Computed values

Q: What does r²SCAN+SOC give for neutral Pt on the Ir site in YIrPtSi2 (P4/nmm, tetragonal) (supercell of 40 atoms)?
A: The density of states within about 0.4 eV of the Fermi level is 0.308 states/eV per atom.

Task: estimate the rev-vdW-DF2 result for neutral Ru on the Pd site in ZrRuPdGa (I-4m2, tetragonal) (supercell of 32 atoms).
Answer: density of states within about 0.4 eV of the Fermi level 0.379 states/eV per atom

Task: estimate the GGA-PBEsol result for a Pt atom occupying a Ru lattice site in skutterudite BaRu4Sb12 (site fraction 1/8).
Answer: density of states within about 0.4 eV of the Fermi level 0.456 states/eV per atom

Task: estimate the HSE12s result for Sc4Ru2GaSn (R-3m, rhombohedral).
Answer: density of states within about 0.4 eV of the Fermi level 0.401 states/eV per atom

Task: estimate the r²SCAN result for Mg substituting for Ag in PtAgCu5Al (R3m) (1 in 4).
Answer: density of states within about 0.4 eV of the Fermi level 0.328 states/eV per atom

Task: estimate the GGA-PBEsol result for a Be atom occupying a B lattice site in In3BN4 (P-43m, cubic) (site fraction 1/8).
Answer: density of states within about 0.4 eV of the Fermi level 0.251 states/eV per atom

Task: estimate the vdW-DF2 result for neutral H in an interstitial position in CaNi8 (I4/mmm, tetragonal) (supercell of 27 atoms).
Answer: density of states within about 0.4 eV of the Fermi level 1.542 states/eV per atom, spin polarisation near the Fermi level -42.12 %, net spin moment of the cell 9.203 μB and largest spin moment on one atom 0.472 μB

Q: What does DFT-LDA give for a neutral Ga vacancy in Au4GaSnSb2 (I4/mmm, tetragonal) (supercell of 32 atoms)?
A: The density of states within about 0.4 eV of the Fermi level is 0.447 states/eV per atom.

Task: estimate the HSE result for a Nb atom occupying a Si lattice site in Zr2Si (I4/mcm, tetragonal) (site fraction 1/8).
Answer: density of states within about 0.4 eV of the Fermi level 0.541 states/eV per atom

Task: estimate the GGA-PBEsol result for Ge on a lattice site in hcp Co (P6_3/mmc, hexagonal) (2.78% Ge-doped).
Answer: density of states within about 0.4 eV of the Fermi level 0.995 states/eV per atom and spin polarisation near the Fermi level -43.01 %

Task: estimate the GGA-PBEsol result for Pb substituting for Bi in Ba5Bi3 (P63/mcm) (1 in 12).
Answer: density of states within about 0.4 eV of the Fermi level 0.483 states/eV per atom

Q: What does GGA-PBEsol give for Au4LiPd2 (Immm, orthorhombic)?
A: The density of states within about 0.4 eV of the Fermi level is 0.361 states/eV per atom, the shear modulus (Hill average) is 39.19 GPa, the Young's modulus (Hill average) is 108.2 GPa, the highest zone-centre vibration of the computed cell is 341.2 cm⁻¹, the energy of mixing from Au4Li3 and Au4Pd3 in the Immm structure is -14.14 meV/atom and the Poisson's ratio (Hill average) is 0.381.

Q: What does r²SCAN give for a neutral Sc vacancy (next to 2 Se) in Sc6Te2Se (C2/m) (27-atom cell)?
A: The density of states within about 0.4 eV of the Fermi level is 0.789 states/eV per atom.

Q: What does GGA-PBEsol give for a neutral C vacancy (site 2 of 2) in V4C3 (Cmmm, orthorhombic) (supercell of 28 atoms)?
A: The density of states within about 0.4 eV of the Fermi level is 0.630 states/eV per atom.

Q: What does GGA-PBEsol give for a neutral N vacancy (next to 3 Mo, 1 Ta and 2 W) in TaWMo2N4 (C2, monoclinic) (supercell of 24 atoms)?
A: The density of states within about 0.4 eV of the Fermi level is 0.389 states/eV per atom.

Q: What does rMS-RPBEl give for Ta substituting for Zr in Zr4PtSi (P4/mcc) (6.25% Ta)?
A: The density of states within about 0.4 eV of the Fermi level is 0.957 states/eV per atom.

Task: estimate the GAM result for an O atom occupying a N lattice site (site 1 of 3) in ZrNb5N6 (P-6m2, hexagonal) (site fraction 1/24).
Answer: density of states within about 0.4 eV of the Fermi level 0.261 states/eV per atom

Q: What does GGA-PBEsol give for a Mn atom occupying a Cu lattice site in ordered ZrCuSiAs0.5P0.5 (P4mm, tetragonal) (site fraction 1/8)?
A: The density of states within about 0.4 eV of the Fermi level is 0.259 states/eV per atom, the spin polarisation near the Fermi level is -20.09 %, the net spin moment of the cell is 2.814 μB and the largest spin moment on one atom is 2.458 μB.

Task: estimate the MS-B86bl result for CeU3B3C5 (Pmm2, orthorhombic).
Answer: density of states within about 0.4 eV of the Fermi level 1.009 states/eV per atom

Q: What does HSE12s give for an Au atom occupying an Ag lattice site (site 1 of 3) in Pt3Ag5 (R-3m, rhombohedral) (site fraction 1/20)?
A: The density of states within about 0.4 eV of the Fermi level is 0.293 states/eV per atom.

Q: What does HSE give for a Zn atom occupying a Mg lattice site in Mg2YPd5 (I4/mmm, tetragonal) (site fraction 1/8)?
A: The density of states within about 0.4 eV of the Fermi level is 0.265 states/eV per atom.

Q: What does r²SCAN give for neutral Pd on the Sb site in PdPtSb2 (P-3m1, trigonal) (supercell of 36 atoms)?
A: The density of states within about 0.4 eV of the Fermi level is 0.475 states/eV per atom.

Task: estimate the v2-sregTM result for ThHg3 (P63/mmc).
Answer: density of states within about 0.4 eV of the Fermi level 0.605 states/eV per atom

Task: estimate the r²SCAN result for a neutral Fe vacancy (site 5 of 6) in Fe13Ga9 (C2/m) (44-atom cell).
Answer: density of states within about 0.4 eV of the Fermi level 0.494 states/eV per atom, spin polarisation near the Fermi level -35.62 %, net spin moment of the cell 62.59 μB and largest spin moment on one atom 2.816 μB